Simulation summary

The initial uptake of Mo(C6H6)2 after the inhibitor (dimethylamino)trimethylsilane (100 Pa; a layer with a one-molecule gap in each cell wherever it stays) on pair of bare Mo(110) and, as its reference, amorphous SiO2 with 4.1 OH/nm² (partial pressure of the precursor: 10 Pa) was studied in transition-state theory on optB88-vdW//r2SCAN+rVV10 (no better than guessing on published processes) (remark: r2SCAN+rVV10 missed its lab check on sticking probabilities; first steps on ideal surfaces, not a film's selectivity; one patch of a glass that a learned potential made; the limits are for a further step that takes 1 s or no time; the slab has a lower form; this approach missed its lab check on selectivity; uptake on Mo(110) may be too high; uptake on SiO2 is rough), where its log10 uptake-rate ratio, Mo(110) over SiO2, at 250 °C (lower bound) equals 15.6 and its upper end of the range of log10(rate on Mo(110) / rate on SiO2) for uptake at 250 °C equals 16.6.